- LaYMg4 (F-43m): DFT-r2SCAN phonon-limited resistivity at 300 K along the best direction in r2SCAN, with any correction for spin-orbit coupling 67.37 μΩ cm
- BaCu (Cmcm): r2SCAN+rVV10, from the Fermi surface mean plasma frequency 3.39 eV
- KAg3Te2 (C2/m): r2SCAN+rVV10 net moment 0.00 μB per atom
- SrZn2O3 (Cmc21), temperature: 300: Boltzmann equation in r2SCAN mean lattice thermal conductivity at 300 K by the Boltzmann equation in r2SCAN 4.44 W/(m K), lattice thermal conductivity in r2SCAN at 300 K in the worst direction 3.50 W/(m K), ratio of the best direction's lattice thermal conductivity to the worst's at 300 K by the Boltzmann equation in r2SCAN 1.51, mean width of the phonons, as a share of their frequency, at 300 K by the Boltzmann equation in r2SCAN 2.36 %, share of the lattice thermal conductivity that is tunnelling between modes at 300 K by the Boltzmann equation in r2SCAN 5.74 %
- pyrite-type PtSb2 (Pa-3), (211) surface: DFT-r2SCAN work function 4.79 eV
- tetragonal HfO2: HSE06 with spin-orbit coupling calculated band gap 6.37 eV [measured: HfO2 (phase not stated): band gap 5.6 eV (approximate, gate dielectric)]
- TaMn3Pd12 (001) (I4/mmm): DFT-r2SCAN surface energy 1.54 J/m²
- BaGa2O3S (Imm2): r2SCANh volume 17.4 Å³ per atom